| Crystal | Case | Functional | Remark | Result |
|---|---|---|---|---|
| vacuum-separated HfO₂ (011) slab containing 8 cation planes and constructed from the non-centrosymmetric orthorhombic structure (space group Pca2_1) | polar axis c, with 1 HCl taken up on each face per 37 Å² cell | one-shot HSE06 on r2SCAN+rVV10 orbitals and geometries | not checked against measurements; it may have no barrier to the lower form; sensitive to the arrangement of H; only metastable; the k-mesh can miss a band edge | bulk-based EA of the positively polarized surface 1.69 eV; electron affinity χ of the negatively poled surface, referenced to the bulk conduction band minimum 4.02 eV |
| vacuum-separated Hf₀.₅Zr₀.₅O₂ (101) slab containing 8 cation planes and constructed from the non-centrosymmetric orthorhombic structure (space group Pca2_1) | polar axis c, Hf and Zr in alternate planes, with 1 H2O taken up on each face and 1 × (H⁺ taken off on the positive face and H⁺ added on the negative face) per 37 Å² cell | one-shot HSE06 on r2SCAN+rVV10 orbitals and geometries | not checked against measurements; sensitive to the arrangement of H; the k-mesh can miss a band edge | bulk-based EA of the positively polarized surface 1.32 eV; electron affinity χ of the negatively poled surface, referenced to the bulk conduction band minimum 1.60 eV |
| T-phase (P42/nmc) ZrO₂ (101) film with 3 layers of metal ions and vacuum on both sides | indexed on a 3.6 × 3.6 × 5.2 Å cell, with 4 × (O replaced by 2 F) on each face per 45 Å² cell | r2SCAN+rVV10 | not checked against measurements; it may have no barrier to the lower form; only metastable; the k-mesh can miss a band edge | electron affinity from the bulk CBM, averaged over both surfaces 5.70 eV |
| freestanding anatase-phase (I41/amd) TiO₂ nanosheet with (001) faces and 6 cation layers | 2×2 cell, with 3 HCl taken up on each face per 57 Å² cell | r2SCAN+rVV10 | not checked against measurements; sensitive to the arrangement of H; the k-mesh can miss a band edge | depth of the bulk conduction band minimum below the higher of the two surface vacuum levels 5.92 eV; electron affinity from the bulk CBM at the surface with the lower vacuum level 5.88 eV |
| free-standing GeO₂(101) thin film (rutile, P42/mnm, 6 cation layers) | at -2% biaxial strain, bare | one-shot HSE06 on r2SCAN+rVV10 orbitals and geometries | not checked against measurements; the k-mesh can miss a band edge | electron affinity from the bulk CBM, averaged over both surfaces 4.97 eV |
| substrate-free cubic CeO₂ film (Fm-3m fluorite phase, (110) orientation, 8 cation layers) | with 6 H2O taken up on each face per 42 Å² cell | r2SCAN+rVV10 | not checked against measurements; some molecules are loosely bound and turn easily; sensitive to the arrangement of H; the k-mesh can miss a band edge | electron affinity from the bulk CBM, averaged over both surfaces 4.86 eV |
| free-standing wz-GaN(101̄0) (bulk space group P6_3mc, thickness of 6 cation layers) | 2×1 cell, with 3 HF taken up on each face per 33 Å² cell | one-shot HSE06 on r2SCAN+rVV10 orbitals and geometries | not checked against measurements; some molecules are loosely bound and turn easily; sensitive to the arrangement of H; the k-mesh can miss a band edge | electron affinity from the bulk CBM, averaged over both surfaces 5.55 eV |
| free-standing (0001) film of 12 cation layers cut from layered hexagonal (P63/mmc) AlN | indexed on a 3.3 × 3.3 × 4.1 Å cell, bare | r2SCAN+rVV10 | not checked against measurements; the k-mesh can miss a band edge | electron affinity from the bulk CBM, averaged over both surfaces 0.97 eV |
| free-standing (100) nanosheet of β-Ga₂O₃ (C2/m) containing 6 layers of cations | indexed on a 12.2 × 3.0 × 5.8 Å cell, 2×1 cell, with 2 × (O replaced by 2 F) on each face per 35 Å² cell | one-shot HSE06 on r2SCAN+rVV10 orbitals and geometries | not checked against measurements; the k-mesh can miss a band edge | electron affinity from the bulk CBM, averaged over both surfaces 6.09 eV |
| free-standing wz-ZnO(101̄0) (bulk space group P6_3mc, thickness of 6 cation layers) | 2×1 cell, with 5 H2O taken up on each face per 34 Å² cell | one-shot HSE06 on r2SCAN+rVV10 orbitals and geometries | not checked against measurements; some molecules are loosely bound and turn easily; sensitive to the arrangement of H; the k-mesh can miss a band edge | electron affinity from the bulk CBM, averaged over both surfaces 4.80 eV |